Calculated properties

Crystal; Symmetry; System; Theory; Result
BiKP2S6; No. 7; -; r2SCAN+rVV10; net magnetic moment 0.00 μB per atom
PdBF5; No. 44; -; r²SCAN; formation energy -2.24 eV per atom
LaNiO3; R-3c; -; r²SCAN; "shear modulus 80 GPa; Young's modulus 210 GPa"
Y(CO3)(OH)·H2O; Cmc21; -; r2SCAN+rVV10; formation energy -1.95 eV per atom
hexagonal FeMnP; No. 189; -; r²SCAN; volume 11.5 Å³ per atom
TcTa; No. 221; -; r²SCAN; net magnetic moment 0.00 μB per atom
Lu2AsS; No. 141; -; r²SCAN; "density 8.98 g/cm³; cohesive energy 5.54 eV/atom; states at Fermi level 0.28 per eV per atom"
Mn2SO6H2; No. 15; -; r2SCAN+U+rVV10; net magnetic moment 0.00 μB per atom
LaSb3F12; No. 1; -; r2SCAN+D3; density 4.78 g/cm³
Fe2NiF8; No. 12; -; r2SCAN+U; formation energy -2.47 eV per atom
Pd2FeTe; No. 139; -; r²SCAN; "largest atomic moment 3.22 μB; magnetisation 0.00 T; size of the spin polarisation at Fermi level 0.0 %; lead of parallel spins over the best other order -72.5 meV per magnetic atom"
Mn2OF3; No. 63; transition: Curie; r2SCAN+U fit to orders, Monte Carlo; Curie temperature by the fit to orders 155 K